With transition-state theory on ωB97M-V//r²SCAN+rVV10, we obtain for the reaction O-H* + Ru(EtCp)(dmpd) → O-Ru(EtCp)* + Hdmpd (Ru(EtCp)(dmpd) = (2,4-dimethylpentadienyl)(ethylcyclopentadienyl)ruthenium) at a full inhibitor layer of (dimethylamino)trimethylsilane (bound by SiMe3(NMe2) + H* → SiC3H9* + C2H7N; 0.7 per nm²) on methylated a-SiO₂ slab modeling SiOCH, bearing 2.8 Si-CH₃ groups and 1.4 OH groups per nm² (lateral cell area 1.45 nm², under 10 Pa of gas) (remark: not checked against measurements; one patch of a glass that a learned potential made; the slab may have a lower form; with estimated vibrations) an Arrhenius activation energy of the gaseous product's desorption step, 250 °C of 1.44 eV and a log10 k in s⁻¹ for the product desorption step at 250 °C of 5.9.